Simulation summary

a-SiO$_2$ with a surface OH coverage of 4.1 per nm², tricarbonyl(trimethylenemethane)ruthenium adsorbed on a full inhibitor layer of acetic acid (bound by AcOH + OH* → C2H3O2* + H2O; 3.4 per nm²), less one molecule per cell,, supercell area of 1.45 nm²
functional: rev-vdW-DF2//r2SCAN+rVV10
remark: not checked against measurements; one patch of a glass that a learned potential made; the slab has a lower form
molecular adsorption energy (negative if bound): -0.53 eV